Computed values

ωB97M-V without VV10//ωB97X-D3(BJ) gives gaseous AlMe2(CF3) (name: dimethyl(trifluoromethyl)aluminium) a dipole moment of 3.31 D.

scalar-relativistic r²SCAN gives a pair of neutral Na and Nb atoms in vacuum (lowest-lying state found, taken as positive with the positive pole at Nb) a dipole moment (0.2 Å apart) of 0.26 D, a dipole moment (0.25 Å apart) of 3.88 D, a dipole moment (0.3 Å apart) of 3.39 D, a dipole moment (0.35 Å apart) of 4.23 D, a dipole moment (0.4 Å apart) of 5.23 D and a dipole moment (0.45 Å apart) of 5.93 D.

scalar-relativistic r²SCAN gives a pair of neutral Si and Mo atoms in vacuum (lowest-lying state found, taken as positive with the positive pole at Mo) a dipole moment (0.5 Å apart) of 4.83 D, a dipole moment (0.6 Å apart) of 5.30 D, a dipole moment (0.7 Å apart) of 4.08 D, a dipole moment (0.8 Å apart) of 2.47 D, a dipole moment (0.9 Å apart) of 1.66 D and a dipole moment (1 Å apart) of 1.46 D.

ωB97M-V without VV10//ωB97X-D3(BJ) predicts that gaseous Ga(acac)2 (name: bis(acetylacetonato)gallium) has a dipole moment of 6.16 D.

ωB97M-V without VV10//ωB97X-D3(BJ) gives gaseous CHF2CF2CH2F (name: 1,1,2,2,3-pentafluoropropane) a dipole moment of 1.69 D and a mean static electronic polarizability of 6.41 Å³.

ωB97M-V without VV10//ωB97X-D3(BJ) predicts that gaseous GePhCl3 (name: trichloro(phenyl)germane) has a dipole moment of 3.51 D.

ωB97M-V without VV10//ωB97X-D3(BJ) gives gaseous Zn(NEtMe)2 (name: bis(ethylmethylamido)zinc) a dipole moment of 0.27 D.

scalar-relativistic r²SCAN predicts that a pair of neutral Xe and Hf atoms in vacuum (lowest-lying state found, taken as positive with the positive pole at Hf) has a dipole moment (0.4 Å apart) of 1.08 D, a dipole moment (0.45 Å apart) of 3.58 D, a dipole moment (0.5 Å apart) of 2.43 D, a dipole moment (0.6 Å apart) of -2.59 D, a dipole moment (0.7 Å apart) of -3.75 D and a dipole moment (0.8 Å apart) of -4.15 D.